Computed values

formula	symmetry	method	formation energy [eV per atom]	experimental value
ZnY24Ca16Ge23	Amm2, No. 38	DFT-r2SCAN	-0.8	-
ReTa	Pm-3m, No. 221	DFT-r2SCAN	-0.5	-
TaCaNa2As3	Pnma, No. 62	DFT-r2SCAN	-0.7	-
K16B8O21	P1, No. 1	DFT-HSE06	-2.0	-
Pd6Ge2Bi	Pnma, No. 62	r2SCAN+rVV10	-0.4	-
Fe2MnS4	I-4, No. 82	DFT-r2SCAN	-0.7	-
W2TaC3	P6_3/mmc, No. 194	DFT-r2SCAN	-0.2	-
orthorhombic BaI2	Pnma	DFT-HSE06	-2.0	formation enthalpy = -144.7 kcal/mol (298.15 K)
Al4W6Ge3Si4	I4/mmm, No. 139	DFT-r2SCAN	-0.1	-
SnTa2Zr2C3Sb	R3m, No. 160	r2SCAN+rVV10	-0.7	-
HfMgSm2O6	P2_1/c, No. 14	DFT-r2SCAN	-3.6	-
GeAs2O7	P-1, No. 2	DFT-r2SCAN	-1.4	-